{"compound": "Ga3AlN4", "space_group": "P3m1", "system": "(0001) plane strained biaxially by +2.4%, remaining dimensions unchanged", "method": "r²SCAN", "mean NN distance [Å]": 1.955, "minimum first-shell coordination distance d_min of Al [Å]": 1.906, "maximum first-shell Al–neighbour separation r_max [Å]": 1.953}